Simulation summary

Q: What does HISS give for a Si dangling bond (backed by two Si and one Ge, a model of the Pb1 centre) near the interface of SiO2 on Si0.75Ge0.25(001) strained to Si (1.0 Å into the Si0.75Ge0.25 from interface 1, total charge -1, reaction: Si-H + H in a bond of the channel → bare Si + H2) (remark: one path at one site in one model; the bonds that change differ from those named; the same calculation in HSE06 missed its lab check)?
A: The energy of the transition state relative to the neutral dangling bond alone, H2 in the gas and an electron at the conduction edge of Si0.75Ge0.25 is 1.33 eV.